Task: estimate the r²SCAN+rVV10 result for m-ZrO2 (space group P21/c) with substitutional La at 6.25% and Sc at 6.25% of cation sites plus charge-compensating vacancies at 3.12% of O sites (stress-free, one quasi-random Zr28La2Sc2O62 cell).
Answer: CN_eff(La) 7.0, mean La bond length 2.412 Å, CN_eff(Zr) 6.5, mean Zr bond length 2.138 Å, CN_eff(Sc) 5.7 and mean Sc bond length 2.114 Å

Q: What does r²SCAN+rVV10 give for perovskite BaTiO3:La,Al (3 La_Ba + 3 Al_Ti per 8 f.u.) (one quasi-random cell, stress-free, space group Cm) (remark: not checked against measurements)?
A: The CN_eff(La) is 11.6, the Δr_max(La) from the ideal site is 0.14 Å, the mean titanium–ligand distance is 1.962 Å, the smallest nearest-neighbor distance around Ti is 1.923 Å, the CN_eff(Ti) is 6 and the Δr_max(Ti) from the ideal site is 0.03 Å.

Q: What does r²SCAN+rVV10 give for La-substituted polar orthorhombic HfO2 with La on 6.25% of cation sites and 1.56% of the O sites vacant to compensate it ((111) film at +3% biaxial strain, one quasi-random Hf30La2O63 cell)?
A: The CN_eff(La) is 6.6, the mean La bond length is 2.413 Å, the CN_eff(Hf) is 6.4, the mean Hf bond length is 2.135 Å, the CN_eff(O) is 3.2 and the mean O bond length is 2.143 Å.